Compound	Case	Method	Remark	Energy change from the stoichiometric interface (relative to H2 at 0 K, uncorrected) [eV per H added]
short-circuited Al(111)/wurtzite Al0.67Sc0.33N(0001)/Al(111) capacitor	8 cation planes thick, ordered alloy with zigzag chains of the rarer cation, fcc Al strained to fit the film, abrupt single-domain model, with 1/3 H added for each outermost cation at its top interface, polarized away from the top interface	PBEsol on r2SCAN+rVV10 geometries	not checked against measurements; an electrode reconstructed; an electrode reconstructed in the reference capacitor; includes any change in the interface's reconstruction	0.06
a shorted capacitor of polar (Pca21) Hf0.5Zr0.5O2 (111) between Ru(0001) electrodes	6 cation planes thick, ordered alloy, hcp Ru strained to fit the film, abrupt single-domain model, polarization counted from cubic fluorite, with 1/2 H added for each outermost cation at its top interface, polarized away from the top interface	RPBE on r2SCAN+rVV10 geometries	not checked against measurements; includes any change in the interface's reconstruction	-0.08